Calculated properties

Task: estimate the DFT (r2SCAN) result for an O vacancy near the interface of HfO2/SiO2 on Si(001) (model 2) (3.1 Å into the amorphous HfO2 from interface 3, the second interface of SiO2 with HfO2, at a site bonded to 3 Hf, Fermi level at the VBM of Si, against O2 molecules) (remark: one site in one model; a nearby site is lower; a lower state of another sort isn't counted; includes a wider rearrangement of the stack; not converged with the cell's size; a lower structure may be missing; not checked against measurements).
Answer: ΔEf, charge state +2 4.70 eV

Task: estimate the HISS result for carbon on the aluminum site in alpha-alumina (R-3c, rhombohedral) (net spin moment: 1 μB for charge -2, 2 μB for charge -3) (remark: one charge is never the lowest (negative U); the spin is unsure; such values missed their lab check).
Answer: classical (Franck-Condon) emission energy for radiative electron capture at charge -2 0.82 eV, vertical photoionization energy for electron emission from charge state -3 4.52 eV, vertical transition energy for radiative hole capture, initial charge state -3 4.92 eV and vertical absorption energy for exciting a valence band electron to the defect at charge -2 8.63 eV

Q: What does ωB97M-V//r2SCAN+rVV10 give for adsorption structure of SF6 on bare, non-hydroxylated β-Si3N4(0001) (coverage 0.67 per nm², reacted: split into SF2 (on N) and 4 × F (on Si), 4 S-F bonds opened) (remark: not checked against measurements; the surface is metastable, as it has a lower form; other products may be lower)?
A: The reactive adsorption energy from the gas (negative if exothermic) is -13.30 eV.

Task: estimate the ωB97M-V/SMD//B3LYP-D4 with 12 explicit outer waters and a learned potential's vibrations result for the aqueous conversion of [Ti(HPO4)2(OH)2(H2O)]²⁻ (octahedral, singlet, ligand bound by 3 phosphoryl O, protonated at phosphoryl O ×2) to [Ti(HPO4)2(OH)2]²⁻ (octahedral, singlet, ligand bound by 4 phosphoryl O, protonated at phosphoryl O ×2) (balanced by liquid water; ligand, in any protonation state: phosphate) (remark: not checked against measurements; unsure by about 10 kJ/mol).
Answer: standard-state Gibbs free energy change (25 °C) 31.0 kJ/mol

Task: estimate the LAK on r2SCAN geometries result for an O atom (bonded to 3 In and 1 Zn at 2.01 to 2.23 Å) in non-crystalline In-Zn oxide of metal composition In:Zn = 2:1 (pristine structure from quench run 4) (remark: such values missed their lab check; a learned potential made the glass).
Answer: ¹⁷O quadrupole coupling constant (C_Q) 2.16 MHz

Q: What does HSE06 on r2SCAN geometries give for an In atom (bonded to 5 O; 2.77 Å from the defect) at an O vacancy (charge +2; the missing O was bonded to 2 In and 1 Ga; nearest metals In at 2.3 Å, Ga at 2.6 Å, In at 2.8 Å, Zn at 3.0 Å and In at 3.8 Å) in a-InGaZnO (In:Ga:Zn = 4:1:1) (remark: such values missed their lab check, which had only other elements; a learned potential made the glass)?
A: The ¹¹⁵In quadrupolar coupling constant C_Q is 479 MHz.

Task: estimate the DFT (r2SCAN) result for a Zn atom (neighbours O at 1.94, 1.96 and 2.02 Å; H at 1.69 Å; nearest metal Ga at 3.08 Å; 1.69 Å from the defect) at an O vacancy holding one H (charge 0; as H on metal; the missing O was bonded to 1 In, 1 Ga and 1 Zn; nearest metals Ga at 1.9 Å, Zn at 2.0 Å, In at 2.1 Å, In at 3.2 Å and In at 3.2 Å) in a-InGaZnO (In:Ga:Zn = 2:3:1) (remark: a learned potential made the glass; it may ionize in a larger cell; this form is never the stable one in HSE06).
Answer: site-projected s spin magnetisation (PAW sphere) 0.011 electrons, atomic p spin population (PAW sphere) 0.009 electrons and nd↑ − nd↓ in the atom's PAW sphere 0.003 electrons

Q: What does DFT (r2SCAN) give for Ag_Cu at the (211) twin boundary in θ-CuAl2 (solute on the Cu site 3.1 Å away from the interface plane, boundary area of 0.74 nm² per solute atom) (remark: not checked against measurements)?
A: The solute segregation energy, referenced to a substitutional site in bulk CuAl2 (negative values favour segregation) is 0.08 eV.

Q: What does RPBE//rev-vdW-DF2 give for the reaction Ir(CH2CHCHCH2)(Cp)* → Ir(CH2CHCCH2)(Cp)* + H* on Ir(211) precovered with 5.5 H per nm² (in-plane cell area 1.82 nm²)?
A: The activation energy from the adsorbed reactant is 0.77 eV and the ETS relative to the gas-phase reactant is -0.42 eV.

Task: estimate the PBEsol on r2SCAN+rVV10 geometries result for a short-circuited Pt(111)/wurtzite Al0.67Sc0.33N(0001)/Pt(111) capacitor (8 cation planes thick, ordered alloy with zigzag chains of the rarer cation, fcc Pt strained to fit the film, single domain, with 1/3 O added for each outermost cation at its top interface, polarized away from the top interface) (remark: not checked against measurements; an interface reacted).
Answer: Δ(E_CBM − EF) at the top interface relative to the stoichiometric termination -0.29 eV

Task: estimate the HSE06 on r2SCAN+rVV10 geometries result for a slab model of the orthorhombic Pca21 Hf0.5Zr0.5O2 (011) surface (free-standing, 8 cation layers) (polar axis ∥ c, Hf–Zr alternating planes, -3% biaxial strain, 1(OH⁻ on +P face + H⁺ on −P face) per 35 Å²) (remark: not checked against measurements; the bare film is only metastable; it may have no barrier to the lower form; sensitive to the arrangement of H; only metastable).
Answer: IP − IP_bare (each from the bulk valence band edge and averaged over both faces) -0.44 eV

Task: estimate the PBE0-D3(BJ) on r2SCAN+rVV10 geometries result for the reaction Si-O + H2S → Si-SH + H-O of one molecule with one Si-O bond in phosphosilicate glass with one P to eight Si (modelled as Si32P4O74) (at one 1.62 Å bond picked for a low transition state, with the attacked Si bonded to 4 O, and the leaving O to 2 Si at an angle of 132° to the bond) (remark: barely checked against measurements; the glass is a bond-switching model; probably about 0.2 eV too low, to judge by coupled cluster on molecules).
Answer: relative TS energy ΔETS (w.r.t. the gas-phase reactant and guest-free glass) 1.20 eV and energy barrier relative to the most stable pre-reaction complex at the bond 1.42 eV

Q: What does DD-PBE0 on r2SCAN+rVV10 geometries give for rock-salt CaO with 2 Zn for Ca in 16 formula units (one quasi-random cell, stress-free, space group Fmm2) (remark: not checked against measurements)?
A: The calculated E_gap is 5.97 eV.

Task: estimate the LAK ΔSCF on r2SCAN geometries result for a Ga atom (with a share of the trapped electrons; neighbours O at 1.88, 1.90 and 1.91 Å; nearest metal Zn at 2.42 Å; 4.68 Å from the defect) at interstitial H (charge -1; as a hydroxyl; nearest metals Ga at 2.5 Å, Zn at 2.6 Å, Zn at 2.7 Å, Zn at 2.8 Å and Ga at 2.8 Å) in amorphous Ga-Zn oxide (Ga:Zn = 1:2) (remark: not checked against measurements; a learned potential made the glass; metals trap two of the electrons, and in HSE06 such forms are almost never as stable as charge +1; without the cell's charged background, about 0.2 eV higher per unit of positive charge).
Answer: Ga 2p chemical shift in binding energy, referenced to the average of all Ga sites in the defect-free film -0.52 eV

Task: estimate the r2SCAN+rVV10 result for the etch step (*O)SiF3 + HF(g) + HF(g) → *OH + HF(g) + SiF4(g) (HF breaking the last Si-O back bond, with a second HF as the proton's relay; once the site has reacted with 2 HF) on α-quartz SiO2 (10-10) slab, vicinal silanol coverage 7.6 nm⁻² (simulation cell of 1.31 nm²).
Answer: E_HOMO − E_vac of the slab before reaction -8.33 eV, E_LUMO − E_vac of the slab before reaction -2.16 eV, position of the slab's highest occupied electronic level after the step and loss of any gaseous product (vacuum level set to zero) -8.51 eV and lowest unoccupied eigenvalue of the reacted slab, referenced to the vacuum level, with no gas-phase products present -2.15 eV

Q: What does r2SCAN+rVV10 give for the etch step (*Ge)GeH(OH)2 → *GeH + Ge(OH)2(g) (Ge(OH)2 leaving) on (111)-oriented germanium in which every top surface atom carries one H atom (simulation cell of 1.25 nm²)?
A: The dipole change Δμ per cell along the outward surface normal (TS minus starting surface) is -0.14 e Å, the Hirshfeld charge on the reacting H atom at the transition state is -0.09 e and the outward dipole difference per cell, μ_final − μ_initial, between the surfaces after and before the step, with any gaseous product desorbed is 0.03 e Å.